DFT (PBE) run on Ta₂O₅ (space group Pmmn), +1.5% [010] uniaxial strain finished: elastic strain energy = 2.202 meV atom⁻¹
PBE+U run on Li₅CrF₈ (space group R3̄m) finished: volume per atom = 10.4 Å³ per atom